According to HSEsol, NTiZr2 (space group P63/mmc) has a near-Fermi-level density of states (DOS, window half-width ≈ 0.2 eV) of 0.438 states/eV per atom.
According to vdW-DF-cx, Ti3Fe2Ga (space group P4/mmm) has a near-Fermi-level density of states (DOS, window half-width ≈ 0.2 eV) of 0.667 states/eV per atom.
At the r²SCAN level, As2GaIn3N2 (space group Amm2) shows a near-Fermi-level density of states (DOS, window half-width ≈ 0.2 eV) of 0.129 states/eV per atom.
According to LDA, AuMg2Rh (space group P4/mmm) has a near-Fermi-level density of states (DOS, window half-width ≈ 0.2 eV) of 0.262 states/eV per atom.
At the PBEsol level, N4TiVZr2 (space group P3m1) (constrained to the Zr2TiNbN4 lattice) shows a near-Fermi-level density of states (DOS, window half-width ≈ 0.2 eV) of 0.560 states/eV per atom.
At the r²SCAN level, As3CuTi2 (space group P-4m2) shows a near-Fermi-level density of states (DOS, window half-width ≈ 0.2 eV) of 0.504 states/eV per atom.
According to HSE06, Ti2Ag2NiCuZn2 (space group P-4m2) has a near-Fermi-level density of states (DOS, window half-width ≈ 0.2 eV) of 0.512 states/eV per atom.
At the HISS level, φ-AgIn2 (space group I4/mcm) (at 0.5 GPa) shows a near-Fermi-level density of states (DOS, window half-width ≈ 0.2 eV) of 0.303 states/eV per atom.
At the r2SCAN+rVV10 level, GaMo2Ni (space group F-43m) (constrained to the Fe2NiGa lattice) (remark: doubtful: the cells may be in different spin or electronic states, so their differences needn't come from the stated change) shows a near-Fermi-level density of states (DOS, window half-width ≈ 0.2 eV) of 0.505 states/eV per atom and a mean Fermi velocity ⟨vF⟩ of 3.764 10⁵ m/s.
At the r²SCAN level, Co2Si2TaTi (space group Amm2) shows a near-Fermi-level density of states (DOS, window half-width ≈ 0.2 eV) of 0.653 states/eV per atom.
According to r²SCAN, MoNb2Pt (space group Fm-3m) has a near-Fermi-level density of states (DOS, window half-width ≈ 0.2 eV) of 1.199 states/eV per atom and a mean Fermi velocity ⟨vF⟩ of 3.371 10⁵ m/s.
At the r2SCAN+rVV10 level, L12 PtNi3 (space group Pm-3m) (+1.5% biaxial strain in the (001) plane) shows a near-Fermi-level density of states (DOS, window half-width ≈ 0.2 eV) of 1.228 states/eV per atom, a mean Fermi velocity ⟨vF⟩ of 2.973 10⁵ m/s, a spin polarisation of the electronic states near the Fermi level of -74.58 %, a maximum local spin moment of 0.888 Bohr magnetons, a total energy per atom referenced to zero strain of 4.981 meV/atom and an average in-plane normal stress (+ tensile, − compressive) of 4.257 GPa.
According to HSE06, BaSe2Te (space group P4mm) (remark: doubtful: the k-mesh, or the interpolation on it, may be too coarse) has a near-Fermi-level density of states (DOS, window half-width ≈ 0.2 eV) of 0.153 states/eV per atom.
At the PBEsol+SOC level, Fe7Pd (space group Im-3m) shows a near-Fermi-level density of states (DOS, window half-width ≈ 0.2 eV) of 0.698 states/eV per atom, a maximum local spin moment of 2.692 Bohr magnetons and a max. abs. orbital moment on a single atom of 0.056 Bohr magnetons.
According to MS-PBEl, Hf3VC4 (space group Pm-3m) has a near-Fermi-level density of states (DOS, window half-width ≈ 0.2 eV) of 0.303 states/eV per atom.
According to rMS-RPBEl, Au2SbSn (space group R-3m) has a near-Fermi-level density of states (DOS, window half-width ≈ 0.2 eV) of 0.455 states/eV per atom and a mean Fermi velocity ⟨vF⟩ of 10.13 10⁵ m/s.
According to HSE06, Al2Ti3Zn (space group P4/mmm) has a near-Fermi-level density of states (DOS, window half-width ≈ 0.2 eV) of 0.527 states/eV per atom, an arithmetic mean of the Voigt and Reuss shear moduli of 81.51 GPa, a Young's modulus E in the Hill approximation of 198.7 GPa, a stiffness matrix element C11 of 224.6 GPa, a stiffness matrix element C12 of 58.02 GPa and a stiffness matrix element C13 of 75.91 GPa.
At the r2SCAN+SOC level, Cd2GeLaSn (space group I4mm) (constrained to the LaAg2SnGe lattice) shows a near-Fermi-level density of states (DOS, window half-width ≈ 0.2 eV) of 0.398 states/eV per atom.
At the HSE06 level, Mn4RuTa (space group F-43m) ((111) biaxial strain, ε = +2%) shows a near-Fermi-level density of states (DOS, window half-width ≈ 0.2 eV) of 0.502 states/eV per atom, a total energy per atom referenced to zero strain of 14.61 meV/atom and an average in-plane normal stress (+ tensile, − compressive) of 9.504 GPa.
According to r²SCAN, BNiRh2Y (space group P4/mmm) (+2% strain along [100], no Poisson relaxation) has a near-Fermi-level density of states (DOS, window half-width ≈ 0.2 eV) of 0.062 states/eV per atom, a total energy per atom referenced to zero strain of 5.669 meV/atom and a stress along the uniaxial loading direction (positive for tension) of 6.363 GPa.
At the MS-PBEl level, La2NSc2Sn2 (space group I4/mmm) shows a near-Fermi-level density of states (DOS, window half-width ≈ 0.2 eV) of 0.793 states/eV per atom.
At the HSE06 level, Hf2AlC (space group R-3m) shows a near-Fermi-level density of states (DOS, window half-width ≈ 0.2 eV) of 0.227 states/eV per atom, a mean Fermi velocity ⟨vF⟩ of 6.539 10⁵ m/s, an arithmetic mean of the Voigt and Reuss shear moduli of 102.4 GPa, a Young's modulus E in the Hill approximation of 246.8 GPa, a stiffness matrix element C11 of 312.7 GPa and a stiffness matrix element C12 of 60.51 GPa.
According to r2SCAN+SOC, Cu3Si (space group P63/mmc) has a near-Fermi-level density of states (DOS, window half-width ≈ 0.2 eV) of 0.256 states/eV per atom.
According to optB88-vdW, Sc4BS3 (space group Cmmm) has a near-Fermi-level density of states (DOS, window half-width ≈ 0.2 eV) of 0.279 states/eV per atom.